{"formula": "BaAl4", "sg": "I4/mmm", "case": "+4.5% biaxial strain in the (001) plane, other dimensions held", "xc": "PBE+D3", "remark": "without LO-TO splitting", "maximum zone-center phonon frequency (no LO-TO splitting) [cm^-1]": 282}